| Compound | Space group | Method | Result |
|---|---|---|---|
| MnTeSe₄ | #12 | r2SCAN+rVV10 | elastic stiffness constant C46 -5.9 GPa |
| C₁₈H₈B₂N₄O₄ | #2 | r2SCAN+rVV10 | elastic stiffness constant C45 -2.5 GPa; elastic stiffness constant C46 1.1 GPa; elastic stiffness constant C56 1.0 GPa |
| HfZrAs2S2 | Imm2 | r2SCAN meta-GGA | elastic stiffness constant C11 183 GPa; elastic stiffness constant C12 38.7 GPa; elastic stiffness constant C13 70.1 GPa; elastic stiffness constant C22 305 GPa; elastic stiffness constant C23 51.3 GPa; elastic stiffness constant C33 196 GPa |
| Ni₃Pt₂B₂ | #12 | r2SCAN meta-GGA | elastic stiffness constant C44 99.7 GPa; elastic stiffness constant C55 106 GPa; elastic stiffness constant C66 113 GPa; elastic stiffness constant C15 13.8 GPa; elastic stiffness constant C25 -1.8 GPa; elastic stiffness constant C35 5.6 GPa |